## Ti(NMe2)4 adsorbed on fluorinated rutile SnO2(110), with 4.7 terminal F and 4.7 bridging F per nm², molecular adsorption, coverage 0.78 nm⁻²
r2SCAN+rVV10 results
remark: the gap nearly closes, so it's sensitive to the cell and method; at best metastable, as a reacted form is lower in r2SCAN+rVV10
nonlocal vdW term of the adsorption energy: -0.71 eV